Formula  Case  Theory  Remark  avg. Hf Born effective charge (BEC, aa component) [e]  Mean hafnium dynamical effective charge along the b axis [e]  Mean hafnium Born dynamical charge along c [e]  avg. O Born effective charge (BEC, aa component) [e]  Mean oxygen dynamical effective charge along the b axis [e]  Mean oxygen Born dynamical charge along c [e]
perovskite SrHfO3 with 1 Na for Sr and 1 F for O in 8 formula units  lowest arrangement found, stress-free, space group Pm, pseudocubic axes a ≤ b ≤ c  PBEsol on r2SCAN+rVV10 geometries  not checked against measurements  5.79  5.48  5.72  -2.77  -2.60  -2.76